a collision-limit estimate on CCSD(T)//PBE0-D3(BJ) gives the gas-phase reaction HfCp2F2 → HfCp2F + F (remark: not checked against measurements) an upper-bound log10 k(p→∞) at 200 °C, with k in s⁻¹ of -49.9, an upper-bound log10 k(p→∞) at 300 °C, with k in s⁻¹ of -38.2 and an upper-bound log10 k(p→∞) at 400 °C, with k in s⁻¹ of -29.9.